First-principles data

Task: estimate the DFT (r2SCAN) result for interstitial H (charge -1; with two electrons trapped on metals) in amorphous indium gallium zinc oxide with an atomic ratio of In:Ga:Zn = 3:1:2 (remark: not checked against measurements; a learned potential made the glass; with the core hole its sign may differ; most sites may ionize in a larger cell; some sites aren't minima in HSE06; some sites include a lasting rearrangement of the glass; most sites are probably less stable than at charge +1).
Answer: 1σ of ΔEB(O 1s, initial state) over 28 sites, each averaged over O within 4 Å of the defect except hydroxyl O, referenced to those atoms without the defect 0.14 eV